First-principles data

crystal, case, method, remark, result
"methylated amorphous SiO2 (a model of SiOCH), with 2.8 Si-CH3 and 1.4 OH per nm²", "bis(ethylcyclopentadienyl)ruthenium adsorbed on a full inhibitor layer of bis(dimethylamino)dimethylsilane (bound by SiMe2(NMe2)2 + H* → SiC4H12N* + C2H7N; 0.7 per nm²), 1.45 nm² cell", r2SCAN+rVV10, one patch of a glass that a learned potential made; the slab may have a lower form, shortest distance from the molecule's H to the surface's O 2.52 angstrom; height of the precursor's Ru relative to the undisturbed layer's topmost non-H atom 0.2 angstrom; net Bader charge of the adsorbed molecule 0.01 e
amorphous Al2O3 surface with an OH density of 7.2 nm⁻², "H2 adsorbed on a full inhibitor layer of acetic acid (bound by AcOH + OH* → C2H3O2* + H2O; 5.4 per nm²), slab cell with a surface area of 1.11 nm²", r2SCAN+rVV10, one patch of a glass that a learned potential made; the reference surface relaxed to a lower form; the slab has a lower form, shortest distance from the molecule's H to the surface's O 2.73 angstrom; net Bader charge of the adsorbed molecule 0.00 e